compound; space group; method; result
C16H16N2OS; #2; DFT-HSE06; "calculated smallest valence-to-conduction band separation at the same k-point 3.42 eV; calculated electronic band gap Eg with SOC included 3.28 eV"
Fe3SnV2(PO4)6; P1; DFT-HSE06; calculated smallest valence-to-conduction band separation at the same k-point 0.53 eV